gaseous GeH2(GeH3), name: (germyl)dihydridogermanium by binary-encounter-Bethe (BEB) theory on G0W0 levels//ωB97X-D3(BJ) (remark: not checked against measurements) -> electron-impact TICS at 70 eV 9.69 Å², electron-impact TICS at 100 eV 8.80 Å², electron-impact TICS at 200 eV 6.32 Å², electron-impact TICS at 500 eV 3.43 Å², electron-impact TICS at 1000 eV 2.01 Å²
gaseous Zn(OiPr)2, name: diisopropoxozinc by binary-encounter-Bethe (BEB) theory on G0W0 levels//ωB97X-D3(BJ) (remark: not checked against measurements) -> electron-impact TICS at 70 eV 23.1 Å², electron-impact TICS at 100 eV 23.1 Å², electron-impact TICS at 200 eV 19.2 Å², electron-impact TICS at 500 eV 11.9 Å², electron-impact TICS at 1000 eV 7.42 Å²
gaseous Si(vinyl)F, name: fluoro(vinyl)silicon by binary-encounter-Bethe (BEB) theory on G0W0 levels//ωB97X-D3(BJ) (remark: not checked against measurements) -> electron-impact TICS at 70 eV 9.33 Å², electron-impact TICS at 100 eV 9.11 Å², electron-impact TICS at 200 eV 7.29 Å², electron-impact TICS at 500 eV 4.33 Å², electron-impact TICS at 1000 eV 2.64 Å²
gaseous Se(NH2)(NEt2), name: amido(diethylamido)selenium by binary-encounter-Bethe (BEB) theory on Hartree-Fock orbitals with an ωB97M-V threshold (remark: not checked against measurements) -> electron-impact TICS at 70 eV 19.2 Å², electron-impact TICS at 100 eV 18.6 Å², electron-impact TICS at 200 eV 14.7 Å², electron-impact TICS at 500 eV 8.56 Å², electron-impact TICS at 1000 eV 5.18 Å²